Computed values

Crystal, Symmetry, Functional, Theoretical band gap [eV], measured
cubic LaAlO3, Pm-3m, HSE06, 4.9, LaAlO3 (amorphous): band gap = 5.6 eV
Cu8Cd15BeIn8S32, "P-4, tetragonal", r²SCANh, 1.4, -
LiMg6InS8, "Fm-3m, cubic", HSE06, 2.9, -
In2SeS, "P3m1, trigonal", HSE06, 0.9, -
bridgmanite (magnesium metasilicate), -, HSE06, 8.0, "MgSiO3 (enstatite, Pbca): band gap = 8.8 eV (300 K, normal-incidence specular reflectance)"
La2NiCl4, "P2_1/m, monoclinic", HSE06, 0.6, -
Ba4Ag2As2SeS, "P-3m1, trigonal", G0W0 with spin-orbit coupling, 1.2, -
Al4N5H3, "P3, trigonal", HSE06, 4.9, -